| compound | system | functional | remark | result |
|---|---|---|---|---|
| [Ni(H3SiO4)(H2O)5]⁺(aq) + H3SiO4⁻(aq) ⇌ [Ni(H3SiO4)2(H2O)4](aq) + H2O | ligand, in any protonation state: silicate | ωB97M-V/SMD//B3LYP-D4 with 12 explicit outer waters | this method missed its lab check; the method's mean absolute error on like measurements is 1.8 log units | log10 of the binding constant at 25 °C 0.6; standard Gibbs energy of reaction at 25 °C -3.5 kJ/mol |
| aqueous equilibrium [La(H2O)9]³⁺ + Cl⁻ ⇌ [LaCl(H2O)7]²⁺ + 2 H2O | - | PBE0-D3(BJ)/SMD//B3LYP-D4 with 12 explicit outer waters | the same calculation in ωB97M-V/SMD missed its lab check; the method's mean absolute error on like measurements is 2.2 log units; a species may have a lower form | log10 of the binding constant at 25 °C -1.0 |
| the aqueous equilibrium [Cu(C2H4NO2)(H2O)4]⁺ + C2H4NO2⁻ ⇌ [Cu(C2H4NO2)2(H2O)] + 3 H2O | ligand, in any protonation state: glycinate | r²SCAN-D4/SMD//B3LYP-D4 with no outer waters | the same calculation in ωB97M-V/SMD missed its lab check; the method's mean absolute error on like measurements is 8.8 log units | log10 of the binding constant at 25 °C 16.9 |
| [CoF3(H2O)3] + F⁻ = [CoF4(H2O)2]⁻ + H2O in water | - | ωB97M-V/C-PCM//B3LYP-D4 with no outer waters | the same calculation in ωB97M-V/SMD missed its lab check | log10 of the binding constant at 25 °C 13.3 |
| aqueous equilibrium [Fe(H2O)6]³⁺ + C2H4O7P2⁴⁻ ⇌ [Fe(C2H5O7P2)(OH)(H2O)3]⁻ + 2 H2O | ligand, in any protonation state: 1-hydroxyethane-1,1-diphosphonate | ωB97M-V/SMD//B3LYP-D4 with no outer waters | this method missed its lab check; the method's mean absolute error on like measurements is 8.1 log units | log10 of the binding constant at 25 °C 54.6; standard Gibbs energy of reaction at 25 °C -311.5 kJ/mol |
| the aqueous equilibrium [In(H2O)6]³⁺ + CHN4⁻ ⇌ [In(CHN4)(H2O)5]²⁺ + H2O | ligand, in any protonation state: tetrazolate | ωB97M-V/C-PCM//B3LYP-D4 with no outer waters | the same calculation in ωB97M-V/SMD missed its lab check | log10 of the binding constant at 25 °C 13.8 |
| the aqueous equilibrium [Co(SO4)(H2O)5] + SO4²⁻ ⇌ [Co(SO4)2(H2O)4]²⁻ + H2O | ligand, in any protonation state: sulfate | r²SCAN-D4/SMD//B3LYP-D4 with 12 explicit outer waters | the same calculation in ωB97M-V/SMD missed its lab check; the method's mean absolute error on like measurements is 1.9 log units | log10 of the binding constant at 25 °C 2.0 |
| ligand exchange reaction [VO(H2O)5]²⁺ + NH3 → [VO(NH3)(H2O)4]²⁺ + H2O in water | - | PBE0-D3(BJ)/SMD//B3LYP-D4 with no outer waters | the same calculation in ωB97M-V/SMD missed its lab check; the method's mean absolute error on like measurements is 8.8 log units | log10 of the binding constant at 25 °C 7.3 |
| the aqueous equilibrium [InF(H2O)5]²⁺ + F⁻ ⇌ [InF2(H2O)4]⁺ + H2O | - | PBE0-D3(BJ)/SMD//B3LYP-D4 with no outer waters | the same calculation in ωB97M-V/SMD missed its lab check; the method's mean absolute error on like measurements is 8.8 log units; a structure keeps a stray imaginary mode | log10 of the binding constant at 25 °C 18.2 |
| the aqueous equilibrium [Mn(H2O)6]²⁺ + NO3⁻ ⇌ [Mn(NO3)(H2O)5]⁺ + H2O | ligand, in any protonation state: nitrate | r²SCAN-D4/SMD//B3LYP-D4 with 12 explicit outer waters | the same calculation in ωB97M-V/SMD missed its lab check; the method's mean absolute error on like measurements is 1.9 log units | log10 of the binding constant at 25 °C 0.3 |
| the aqueous equilibrium [Zn(H2O)6]²⁺ + C2H3N ⇌ [Zn(C2H3N)(H2O)5]²⁺ + H2O | ligand, in any protonation state: acetonitrile | ωB97M-V/SMD//B3LYP-D4 with no outer waters | this method missed its lab check; the method's mean absolute error on like measurements is 8.1 log units | log10 of the binding constant at 25 °C -0.6; standard Gibbs energy of reaction at 25 °C 3.3 kJ/mol |
| reaction [Sc(H2O)7]³⁺ + C5H7O2⁻ ⇌ [Sc(C5H7O2)(H2O)5]²⁺ + 2 H2O in aqueous solution | ligand, in any protonation state: acetylacetonate | r²SCAN-D4/SMD//B3LYP-D4 with 12 explicit outer waters | the same calculation in ωB97M-V/SMD missed its lab check; the method's mean absolute error on like measurements is 1.9 log units | log10 of the binding constant at 25 °C 10.7 |